Simulation summary

| Compound | Space group | Case | Method | Result |
|---|---|---|---|---|
| LaGeNO2 | Imma | - | r2SCAN meta-GGA | minimum optical phonon frequency ω_min at the Γ point (imaginary modes negative) 66.47 1/cm |
| hexagonal Lu4SnC2Sb | P-6m2, no. 187 | - | r2SCAN meta-GGA | minimum optical phonon frequency ω_min at the Γ point (imaginary modes negative) 41.82 1/cm |
| monoclinic AsTe2 | C2/m, no. 12 | applied [001]–[010] shear of +1.5% | DFT (PBEsol) | minimum optical phonon frequency ω_min at the Γ point (imaginary modes negative) 43.60 1/cm |
| orthorhombic TiNb2VN4 | Pmm2, no. 25 | - | PET-OMAD-S (machine-learned potential) | minimum optical phonon frequency ω_min at the Γ point (imaginary modes negative) 201.1 1/cm |
| tetragonal CaRu2Sb2 | I4/mmm, no. 139 | - | r2SCAN meta-GGA | minimum optical phonon frequency ω_min at the Γ point (imaginary modes negative) 104.1 1/cm; phonon-limited basal-plane resistivity at 300 K 29.72 μΩ-cm; 300 K lattice-scattering resistivity along c 15.90 μΩ-cm; λep 0.251; electron mean free path (EMFP) at 300 K 9.929 nm |
| tetragonal FeNi3Al4 | P4/mmm, no. 123 | biaxially strained by -1.2% in the (100) plane | EAM (force field) | minimum optical phonon frequency ω_min at the Γ point (imaginary modes negative) 92.89 1/cm |
| tetragonal ordered CuIn0.5Ga0.5S2 | I-4, no. 82 | applied [001]–[110] shear of +3.6% | r2SCAN meta-GGA | minimum optical phonon frequency ω_min at the Γ point (imaginary modes negative) 75.80 1/cm |
| tetragonal Au2InO4 | I4_1/a, no. 88 | - | SevenNet-0 (machine-learned potential) | minimum optical phonon frequency ω_min at the Γ point (imaginary modes negative) 78.49 1/cm |
| cubic ScHfRuNi | F-43m, no. 216 | - | HSE06 hybrid DFT | minimum optical phonon frequency ω_min at the Γ point (imaginary modes negative) 145.6 1/cm |
| orthorhombic IrCuIn2 | Pmmm, no. 47 | - | PET-MAD-S 1.6 (machine-learned potential) | minimum optical phonon frequency ω_min at the Γ point (imaginary modes negative) 91.95 1/cm |
| monoclinic K2ThCu2S4 | C2/m, no. 12 | - | HISS | minimum optical phonon frequency ω_min at the Γ point (imaginary modes negative) 71.81 1/cm |
| orthorhombic BaAu2SiTe4 | I222, no. 23 | - | r2SCAN meta-GGA | minimum optical phonon frequency ω_min at the Γ point (imaginary modes negative) 18.70 1/cm |
| cubic K2YO6I | Fm-3m, no. 225 | biaxially strained by +3% in the (001) plane | MACE-MPA-0 (machine-learned potential) | minimum optical phonon frequency ω_min at the Γ point (imaginary modes negative) 95.28 1/cm |
| Y2RuCo3 | R-3m | on the lattice of Sc2RuCo3 | r2SCAN meta-GGA | minimum optical phonon frequency ω_min at the Γ point (imaginary modes negative) 131.9 1/cm |
| ζ′-Au5Sn | - | at 20 GPa | HISS | minimum optical phonon frequency ω_min at the Γ point (imaginary modes negative) 54.39 1/cm |
| rhombohedral HfSn2Te6 | R-3, no. 148 | at 2 GPa | HSE06+D3(BJ) | minimum optical phonon frequency ω_min at the Γ point (imaginary modes negative) 33.87 1/cm |